We ran HSE06 on lithium barium phosphate (LiBaPO₄) (P6₃, hexagonal) and found that its calculated band gap is 6.5 eV.

We ran r2SCAN+rVV10 shifted to the HSE06 gap on InRbTe₂ (I4/mcm, tetragonal) and found that its calculated onset above band gap is 0.77 eV, its onset of direct absorption at 10 per μm is 2.88 eV, its direct absorption at 589 nm is 0.00 per μm and its efficiency of an ideal solar cell 0.5 μm thick by direct absorption is 7.1 %.

When BiSc₄Sb₃ (I4/mmm, tetragonal) is calculated with r2SCAN+rVV10, the field gradient Vzz (Bi) is 3.11 ×10²¹ V/m², the field gradient's asymmetry (Bi) is 0.00, the quadrupole coupling size (Bi) is 31.8 MHz and the highest NQR line (Bi) is 5.30 MHz.

We ran HSE06 on AuAgCs₄Sb₂ (C2/m, monoclinic) and found that its calculated band gap is 1.7 eV.

We ran r2SCAN shifted to the HSE06 gap on In2S3 (R-3c) and found that its calculated onset above band gap is 0.48 eV, its onset of direct absorption at 10 per μm is 3.18 eV, its direct absorption at 589 nm is 2.4 per μm and its efficiency of an ideal solar cell 0.5 μm thick by direct absorption is 19.9 %.

When AgYbSe₂ (P2₁2₁2₁, orthorhombic) is calculated with HSE06, the calculated least direct gap is 0.74 eV.

When Ir₁₂Ca₂Si₇ (P-6, hexagonal) is calculated with r²SCAN, the energy of formation is -0.8 eV per atom.

When GaRh₂LaP (P4/nmm, tetragonal) is calculated with r²SCAN, the resistivity times mean free path along worst axis is 16.8 ×10⁻¹⁶ Ω m².

When Ru₅Nb₂YB₂ (Cmmm, orthorhombic) is calculated with r²SCAN, the plasma frequency is 2.76 eV, the rms Fermi velocity is 3.36 ×10⁵ m/s, the resistivity times mean free path is 23.5 ×10⁻¹⁶ Ω m², the lowest plasma frequency is 2.42 eV, the highest plasma frequency is 3.30 eV and the resistivity times mean free path along best axis is 15.6 ×10⁻¹⁶ Ω m².

We ran r²SCAN on Ir-193 Mossbauer data on Au₈Ir (I4/mmm, tetragonal) and found that its isomer shift against Ir metal (Ir) is -2.18 mm/s.

We ran r²SCAN on InAg₂Sr₄ (R-3m, rhombohedral) and found that its resistivity times mean free path along worst axis is 31.8 ×10⁻¹⁶ Ω m².

We ran r2SCAN+rVV10 on Bi₂PtSe (R-3m, rhombohedral) and found that its resistivity times mean free path along worst axis is 10.9 ×10⁻¹⁶ Ω m².

When Ni₂CoFe (Cmmm, orthorhombic) is calculated with r²SCAN, the absorption of a small sphere in water (400 to 700 nm) is 13 μm²/μm³ and the absorption of a small sphere in water (700 to 1350 nm) is 4.3 μm²/μm³.

We ran r2SCAN+rVV10 on Pd₃Rb₂Se₄ (Fmmm, orthorhombic) and found that its distance to the next valence band is 0.26 eV.

When C₁₅H₁₀BF₂NO (P-1, triclinic) is calculated with r2SCAN+rVV10, the electrons per atom (filled shells, C 2p) is 2.8, the band centre from the valence band top (filled shells, C 2p) is -5.05 eV, the electrons per atom (filled shells, H 1s) is 0.7, the band centre from the valence band top (filled shells, H 1s) is -5.98 eV, the electrons per atom (filled shells, B 2p) is 1.0 and the band centre from the valence band top (filled shells, B 2p) is -7.27 eV.

We ran r2SCAN+rVV10 on 1T-NiTe2 (P-3m1) and found that its reflectance (450 nm) is 57 %, its reflectance (550 nm) is 71 %, its reflectance (633 nm) is 70 % and its reflectance (650 nm) is 69 %.

When Sn₃Na₂Te₆ (C2/m, monoclinic) is calculated with r2SCAN+rVV10, the colour CIELAB (L*) is 64, the colour CIELAB (a*) is -1, the colour CIELAB (b*) is -3 and the colour CIELAB (C*) is 3.

We ran HSE06 on CrAlNiO₄ (P4₁22, tetragonal) and found that its calculated least direct gap is 5.02 eV.

When Zn₅Rb₂Sb₄ (Cmcm, orthorhombic) is calculated with r2SCAN+rVV10, the absorption of a small sphere in water (400 to 700 nm) is 7.9 μm²/μm³ and the absorption of a small sphere in water (700 to 1350 nm) is 1.9 μm²/μm³.

When Cu₂Mg₃Sr (P6/mmm, hexagonal) is calculated with r²SCAN, the permittivity at 633 nm (ε1) is -15 and the permittivity at 633 nm (ε2) is 9.8.

We ran r²SCAN on Ir₄NiCo (Cmc2₁, orthorhombic) and found that its largest spin moment within a sphere is 1.92 μB and its best other order less best altermagnet is -3.9 meV per magnetic atom.

When La6RhSe5 (C2/m) is calculated with r2SCAN+rVV10, the electrons per atom (filled shells, La 5d) is 2.1, the band centre from the Fermi level (filled shells, La 5d) is -2.86 eV, the electrons per atom (filled shells, La 4f) is 0.2, the band centre from the Fermi level (filled shells, La 4f) is -2.41 eV, the electrons per atom (filled shells, Rh 4d) is 8.3 and the band centre from the Fermi level (filled shells, Rh 4d) is -2.50 eV.

When CuNi2Br6 (P-1) is calculated with r2SCAN+U+rVV10, the electron mass within layers is 6.2 m_e, the electron density of states mass is 6.0 m_e, the effective density of conduction states at 300 K is 3.7e+20 per cm³, the distance to the next conduction band of its spin is 0.01 eV, the hole mass is 1.7 m_e and the hole mass within layers is 1.3 m_e.

We ran r²SCAN on sodium trisilicate (Na₂Si₃O₇) (C2/c, monoclinic) and found that its mean Bader charge (Na) is 0.89 e, its mean Bader charge (Si) is 3.34 e and its mean Bader charge (O) is -1.68 e.

When Zn₂CaBaGe₂ (P-3m1, trigonal) is calculated with HSE06, the calculated band gap is 0.0 eV.

We ran r2SCAN+rVV10 on C₂₀H₁₄ (P2₁, monoclinic) and found that its mean Bader basin volume (C) is 11.5 Å³ and its mean Bader basin volume (H) is 6.4 Å³.

We ran r²SCAN on Ni₃Ce (P6₃/mmc, hexagonal) and found that its colour CIELAB (L*) is 83, its colour CIELAB (a*) is 0.00, its colour CIELAB (b*) is 3 and its colour CIELAB (C*) is 3.

We ran r²SCAN on HfScCuSe₄ (Imma, orthorhombic) and found that its bulk over shear modulus is 2.35, its longitudinal sound speed is 4.28 km/s, its transverse sound speed is 2.23 km/s, its mean sound speed is 2.49 km/s, its Debye temperature is 261 K and its minimum lattice thermal conductivity is 0.60 W/(m K).

When BiIn₂Au₄Sb (I4/mmm, tetragonal) is calculated with r²SCAN, the bulk modulus is 77 GPa.

When Mg₅La₆Ca (Cmmm, orthorhombic) is calculated with r²SCAN, the absorption of a small sphere in water (400 to 700 nm) is 23 μm²/μm³ and the absorption of a small sphere in water (700 to 1350 nm) is 4.5 μm²/μm³.

When C7H3N2NaO6 (P3121) is calculated with r2SCAN+rVV10, the mean Bader basin volume (Na) is 8.2 Å³, the mean Bader basin volume (C) is 9.5 Å³, the mean Bader basin volume (O) is 16.5 Å³, the mean Bader basin volume (N) is 7.2 Å³ and the mean Bader basin volume (H) is 4.9 Å³.

We ran r²SCAN on ZnPdHf₄ (Cmmm, orthorhombic) and found that its mean Bader charge (Pd) is -1.62 e and its mean Bader charge (Zn) is -0.95 e.